Simulation summary

a-SiO2 with a surface OH coverage of 4.1 per nm², reaction O-H* + RuCpEt(CO)2 → O-RuEt(CO)2* + CpH (RuCpEt(CO)2 = dicarbonyl(cyclopentadienyl)(ethyl)ruthenium), lateral cell area 1.45 nm², under 10 Pa of gas; transition-state theory on ωB97M-V//r²SCAN+rVV10 (remark: r2SCAN+rVV10 missed its lab check on sticking probabilities; one patch of a glass that a learned potential made; the adsorbed and transition states count from slightly different forms of the surface; the reference surface relaxed to a lower form; the slab has a lower form; with estimated vibrations); log10 of the net rate per site in s⁻¹, ignoring competing reactions (150 °C): -12.8; log10 of the net rate per site in s⁻¹, ignoring competing reactions (250 °C): -10.1; log10 of the net rate per site in s⁻¹, ignoring competing reactions (350 °C): -8.2; log10 of the net rate per site in s⁻¹, ignoring competing reactions (450 °C): -6.9
NH2/NH-terminated amorphous Si3N4 (4.3 NH2/nm², 4.3 NH/nm²), reaction N-H* + MoO2Br2 → N-MoO2Br* + HBr at a full inhibitor layer of acetic acid (bound by AcOH + NH2* → C2H3O2* + NH3; 4.3 per nm²), less one molecule per cell,, lateral cell area 1.16 nm², under 10 Pa of gas; transition-state theory on rev-vdW-DF2//r²SCAN+rVV10 (remark: not checked against measurements; its edge-sharing tetrahedra may be unusually reactive; one patch of a glass that a learned potential made; the slab has a lower form; with estimated vibrations); log10 of the net rate per site in s⁻¹, ignoring competing reactions (250 °C): -2.1; log10 of the net rate per site in s⁻¹, ignoring competing reactions (400 °C): -1.9; log10 of the net rate per site in s⁻¹, ignoring competing reactions (550 °C): -1.6